Calculated properties

With r²SCAN, we obtain for an O atom (bonded to 2 Ga and 1 Zn; 3.40 Å from the defect) at interstitial H (charge +1; as a hydroxyl; nearest metals Zn at 2.6 Å, Ga at 2.6 Å, Zn at 2.7 Å, In at 2.8 Å and In at 3.2 Å) in a-InGaZnO₄ cooled at a rate of 3 × 10¹² K/s (remark: such values missed their lab check; a learned potential made the glass; includes a lasting rearrangement of the glass) an oxygen-17 quadrupolar coupling C_Q of 5.02 MHz and an EFG tensor asymmetry of 0.16.